First-principles data

Calculations on the band of the Mo-N stretch of N bonded to Mo and Si (mixed with the Si-N stretch of N bonded to Mo and Si; twist of NH2 bonded to two Si; one mode per cell) at the reacting site before the step N-MoCl4* + NH3 → N-MoCl3(NH2)* + HCl (earlier: MoCl5 binds at N-H and loses Cl as HCl; one surface proton had also moved) on β-Si3N4(0001) covered with NH2 (6.0 nm⁻²) and NH (6.0 nm⁻²) (A_cell = 1.5 nm²) with rev-vdW-DF2 (remark: such values missed their lab check in r2SCAN+rVV10) yield a harmonic normal-mode frequency of 1058 cm⁻¹.
Calculations on the reaction Ti(N(CH3)2)2Cl2* → Ti(N(CH3)2)2Cl* + Cl* on Al-terminated Al3Ti(110) precovered with 5.0 C2H5 per nm² (lateral cell area: 1.4 nm²) with r2SCAN+rVV10//rev-vdW-DF2 (remark: the same calculation in rev-vdW-DF2 missed its lab check on clean surfaces' barriers; only an estimate, as no saddle converged; it binds differently on the clean surface) yield a difference in gas-referenced transition-state energy between the covered and clean surfaces (covered − clean) of 1.97 eV.
With PBE0-D3(BJ)/SMD//B3LYP-D4, we obtain for the reaction in water in which H2O2, acting with HF, oxidizes the Si–Ge bond of SiH(OH)2-GeH3 (a molecular model of SiGe) (extra explicit H2O: 3, etchant: 1 M and preassociated, oxidation: multistep) (remark: this method missed its lab check) a free energy of the product complex with respect to the isolated reactants at 25 °C of -452.0 kJ/mol.
With ωB97M-V//PBE0-D3(BJ), we obtain for the gas-phase reaction Cr(CO)5(PF3) → Cr(CO)5 + PF3 (remark: this method missed its lab check) a ΔG (700 K, 1 bar) of 35 kJ/mol.